We ran binary-encounter-Bethe (BEB) theory on G0W0 levels//ωB97X-D3(BJ) on gaseous TeH(NCO) (name: hydrido(isocyanato)tellurium) (remark: not checked against measurements) and found that its σ_ion (total, electron impact, 70 eV) is 9.96 Å², its σ_ion (total, electron impact, 100 eV) is 9.64 Å², its σ_ion (total, electron impact, 200 eV) is 7.62 Å², its σ_ion (total, electron impact, 500 eV) is 4.47 Å² and its σ_ion (total, electron impact, 1000 eV) is 2.71 Å².
We ran binary-encounter-Bethe (BEB) theory on G0W0 levels//ωB97X-D3(BJ) on gaseous BeCl (name: beryllium monochloride) (remark: not checked against measurements) and found that its σ_ion (total, electron impact, 70 eV) is 5.53 Å², its σ_ion (total, electron impact, 100 eV) is 5.15 Å², its σ_ion (total, electron impact, 200 eV) is 3.84 Å², its σ_ion (total, electron impact, 500 eV) is 2.16 Å² and its σ_ion (total, electron impact, 1000 eV) is 1.28 Å².